First-principles data

With r2SCAN, we obtain for ZrTa14W (space group Cmmm) an unscreened Drude plasma energy of 6.59 eV, a lowest unscreened intraband plasma energy over electric-field directions of 5.83 eV, an energy of the lowest plasmon mode of 21.58 eV, a LSPR quality factor −ε′/ε″ (λ = 633 nm) of 0.59, a solar absorptivity of the opaque material of 32 % and a visible light transmittance of a 10 nm film of 43 %.
With r2SCAN, we obtain for NbFe6Ge6 (space group P6/mmm) a per-atom electron population of the occupied Ge(4p) states of 2.9 and a germanium 4p band centre (filled states only, Fermi level at zero) of -4.49 eV.
Calculations on SrCu2Zn (space group R3m) with r2SCAN yield a N_4d(E_F) of Sr in states/(eV·Sr atom) of 0.56, a N_3d(E_F) of Cu in states/(eV·Cu atom) of 0.083 and a N_3d(E_F) of Zn in states/(eV·Zn atom) of 0.008.
With r2SCAN, we obtain for Ca2Zn12Al5 (space group R-3m) an ε″ (interband, 0.5 eV) of 101, an ε″ (interband, 0.75 eV) of 60, an ε″ (interband, 1 eV) of 63, an ε″ (interband, 1.25 eV) of 60, an ε″ (interband, 1.5 eV) of 64 and an ε″ (interband, 2 eV) of 40.
Calculations on YMg2Pd5 (space group I4/mmm) with r2SCAN yield a R(450 nm) of 54 %, a R(550 nm) of 49 %, a R(633 nm) of 50 % and a R(650 nm) of 50 %.
With r2SCAN, we obtain for CaIn3Sn (space group Cmcm) an ε″ (interband, 3 eV) of 13 and an ε″ (interband, 5 eV) of 3.2.
Calculations on LiFe(SeO4)2 (space group C2/m) with r²SCAN+U yield a d_NN(Se–O) of 1.60 Å, a d_NN(Fe–O) of 1.97 Å and a d_NN(Li–O) of 1.99 Å.
Calculations on Mg2MnSnO6 (space group R3) with r²SCAN+U yield a conduction-band density-of-states effective mass of 4.3 m₀, an effective density of states in the conduction band at room temperature of 2.3e+20 cm⁻³, an energy separation to the next conduction band of the same spin of 0.48 eV, an energy of the opposite-spin conduction band minimum above the CBM of 0.91 eV, a hole effective mass of 8.4 m₀ and an effective hole mass for density of states calculations of 16 m₀.
Calculations on CaGeS2 (space group P21/m) with r²SCAN+rVV10 yield a d_NN(Ge–S) of 2.49 Å and a d_NN(Ca–S) of 2.80 Å.
With r2SCAN, we obtain for CePtH (space group Cmcm) a N_5d(E_F) of Ce in states/(eV·Ce atom) of 0.34, a N_4f(E_F) of Ce in states/(eV·Ce atom) of 1.52, a N_5d(E_F) of Pt in states/(eV·Pt atom) of 0.14 and a N_1s(E_F) of H in states/(eV·H atom) of 0.020.
With r2SCAN, we obtain for Mg2Pt2Zn (space group Immm) a d_NN(Pt–Zn) of 2.51 Å and a d_NN(Mg–Pt) of 2.72 Å.
With r²SCAN+rVV10, we obtain for WMoTe4 (space group P-6m2) an atomic volume of 25.7 A^3/atom.
With r2SCAN, we obtain for Sc2CoAgSn2 (space group P3m1) a resistivity–mean free path product along the worst axis of 51.0 ×10⁻¹⁶ Ω m².
With r²SCAN+rVV10, we obtain for C6H14CuN2O5 (space group C2/c) a per-atom electron population of the occupied C(2p) states of 2.6, a DOS-weighted average of E − E_VBM over occupied C 2p states of -5.75 eV, a per-atom electron population of the occupied O(2p) states of 4.8 and a DOS-weighted average of E − E_VBM over occupied O 2p states of -4.26 eV.
With r2SCAN, we obtain for PdSn(BO3)2 (space group P-1) an energy above the ground-state hull of 86 meV/atom, a cohesive energy (E_coh) of 5.55 eV per atom, a ρ of 5.41 g/cc and a spin-orbit-corrected formation energy per atom of -1.869 eV per atom.
Calculations on Ca8Si11 (space group Imm2) with r2SCAN yield a mean Bader atomic volume of calcium of 14.6 Å^3 and a mean Bader atomic volume of silicon of 28.0 Å^3.
Calculations on SrPd3Ga9 (space group C2/m) with r2SCAN yield an unscreened Drude plasma energy of 4.45 eV, a lowest unscreened intraband plasma energy over electric-field directions of 4.20 eV, an energy of the lowest plasmon mode of 13.96 eV, a LSPR quality factor −ε′/ε″ (λ = 633 nm) of 0.47, a solar absorptivity of the opaque material of 29 % and a visible light transmittance of a 10 nm film of 16 %.
With r2SCAN, we obtain for Ni3GeB (space group P63/mmc) a nearest-neighbour spacing d(B–B) of 1.93 Å, a d_NN(Ni–B) of 2.00 Å and a d_NN(Ni–Ge) of 2.43 Å.
Calculations on Ba2OS (space group Pnma) with r²SCAN+rVV10 yield a band-gap shift per unit pressure of -14.8 meV/GPa, a calculated dE_g/d ln V of 0.60 eV and an inverse volume compressibility of 40.7 GPa.
Calculations on ordered Ga0.5Al0.5Te (space group Pnma) with r²SCAN+rVV10 yield an atomic volume of 29.4 A^3/atom.
With r2SCAN, we obtain for In5Ga4Sn2 (space group C2/m) an electronic density of states N(E_F) with SO coupling of 0.40 per eV per atom.
Calculations on NpPuN3 (space group C2/m) with r2SCAN yield a formation energy from the elements of -1.38 eV per atom.
Calculations on C16H17IN2O3 (space group P-1) with r²SCAN+rVV10 yield a hole mass 18° off [1−10] of 7.6 m₀, a hole mass 25° off [101] of 26 m₀ and a hole mass 10° off [11−1] of 48 m₀.
Calculations on YIr2Al10 (space group Cmcm) with r2SCAN yield an atomic volume of 16.0 A^3/atom.